First-principles data

Formula, Case, Method, Remark, Result
gaseous Mo(iPrCp)H⁻, "sextet, anion of: hydrido(isopropylcyclopentadienyl)molybdenum", r2SCAN-D4//ωB97X-D3(BJ), a ground state's spin is unsure, electronic energy of the doublet state relative to the sextet state 0.39 eV; ΔE_elec (quartet − sextet) 0.40 eV
B4 OZn, "H interstitial defect next to an O vacancy (H_i–V_O), net spin moment: 0 μB for charge +3, 1 μB for charge +2, metastable defect configuration for charge +2", DD-r2SCAN, "one charge is never the lowest (negative U); the pair isn't bound at some charges; from an extrapolated curve; such barriers missed their lab check, and real ones can be far lower", "classical electron trapping barrier from configuration-coordinate potential energy curves, defect charge +3 before capture 0.00 eV; Marcus-theory energy barrier to electron capture, initial charge +3 0.00 eV; activation barrier for capture of a hole at charge +2, Marcus model 0.32 eV"